- Mg₄SSe₂Te (R3m, rhombohedral): hybrid DFT (HSE06) electron effective mass m* 0.22 m_0
- Sn₂Pb₂S₂TeSe (Pm, monoclinic): DFT-LDA electron effective mass m* 0.23 m_0
- lithium aluminum telluride (I4/mcm, tetragonal): DFT (r2SCAN) electron effective mass m* 0.31 m_0
- NaRhS₂ (R3̄m, rhombohedral): DFT (r2SCAN) electron effective mass m* 0.40 m_0
- HfZrRh₂As₂ (P4̄m2, tetragonal): PBEsol+U electron effective mass m* 0.44 m_0
- Cu₂MgGeTe₄ (I4̄, tetragonal): hybrid DFT (HSE06) electron effective mass m* 0.24 m_0
- KTlS (P3m1): DFT (r2SCAN) electron effective mass m* 0.30 m_0
- MgCdPt2O6 (R3): DFT (PBEsol) electron effective mass m* 1.50 m_0